Zn3PbSn2P6 [#43] by r2SCAN+rVV10 -> static permittivity that screens a point charge 14.6